| Compound | System | Theory | ECN(Ga) | Average first-shell bond length of Ga [Å] | ECN(Li) | Average first-shell bond length of Li [Å] | ECN(Ta) | Average first-shell bond length of Ta [Å] |
|---|---|---|---|---|---|---|---|---|
| wurtzite-type GaN with lithium substituted on 4.17% and tantalum on 4.17% of the cation sites | stress-free, Ga$_{44}$Li$_{2}$Ta$_{2}$N$_{48}$ SQS supercell, one configuration | r2SCAN+rVV10 | 3.9 | 1.943 | 3.9 | 2.036 | 4.0 | 1.944 |